| Crystal | Space group | Case | Method | Remark | Result |
|---|---|---|---|---|---|
| monoclinic NbPt₄Pd₂ | C2/m | - | HSE06 | - | theoretical bandgap energy 0.00 eV |
| tetragonal Cs₂SbOF₅(100) surface | I4mm | 6.3 Å thick film | HISS | - | theoretical smallest valence-to-conduction band gap at the same k-point 6.185 eV |
| tetragonal RbMg₄Sb₃ | P4/mmm | V_Sb⁰ (8-fold site), pure-element reservoirs, 32-atom supercell | SevenNet-0 (machine-learned potential) | - | ΔE_f 2.12 eV |
| tetragonal CaAu₂GaAl(100) surface | P4/nmm | 6.5 Å thick film | optPBE-vdW | doubtful: it includes the strain energy of another functional's geometry | surface formation energy 0.93 J/m² |
| trigonal Nb₂W₄Mo₃(0001) surface | P-3m1 | 8.2 Å thick film | PBEsol | - | WF 4.17 eV |
| Na2AgPbCl6 | R3 | neutral Cl vacancy (site 2 of 2), 30-atom cell, from the pure elements | r2SCAN+rVV10 | - | ΔE_f 1.00 eV |
| tetragonal CaMgSb | I4/mmm | - | r2SCAN+SOC | - | average DOS within approximately ±0.2 eV of the Fermi level 0.211 states/eV per atom |
| tetragonal Rb₂CdF₂Cl₂(100) surface | I4/mmm | 11.4 Å thick film | HSE06 | - | surface formation energy 0.25 J/m² |
| tetragonal MgZrPd₂(110) surface | P4/mmm | 6.8 Å thick film | HSEsol | - | WF 4.05 eV |
| Ba2Mg4GaSn3 | C222 | Zn substituting for Mg (site 2 of 3), 1 in 12 | PET-OMAD-S (machine-learned potential) | - | ΔE_sub 0.47 eV |
| hexagonal Zr₂TiAl₃ | P6₃/mmc | - | BEEF-vdW | doubtful: it includes the strain energy of another functional's geometry | formation enthalpy -0.44 eV per atom |
| pyrite-type PbO₂ | - | Bi_Pb, 1/16 substitution | r2SCAN | doubtful | ΔE_sub -0.82 eV |
| tetragonal WMo₉(110) surface | P4/mmm | 8.9 Å thick film | r2SCAN | - | average nearest-neighbour interatomic distance 2.649 Å; film thickness t from the outermost nuclear positions 6.563 Å; shortest nearest-neighbor distance 2.644 Å |
| tetragonal ScV₂ | I4/mmm | - | OFR2 | doubtful: it includes the strain energy of another functional's geometry | formation enthalpy 0.12 eV per atom |
| tetragonal V₃PdCu(110) surface | I4mm | 6.4 Å thick film | HSEsol | doubtful: it includes the strain energy of another functional's geometry | surface formation energy 2.46 J/m² |
| hexagonal Ca₆NiSb₂ | P-62m | - | SevenNet-l3i5 (machine-learned potential) | - | lowest zone-center optical phonon frequency (negative if imaginary) 53.78 cm-1 |